r²SCAN+rVV10 with independent particles and G0W0's gap predicts that Sr2BN2Cl [No. 62] (gap: G0W0, wavelength: 589, thickness: 500) has a spread in the absorption edge across light polarizations of 0.31 eV, a linear absorption coefficient at a wavelength of 589 nm of 0.00 per μm, an independent-particle electronic dielectric constant of 3.24 and an Abbe number Vd of 38.8.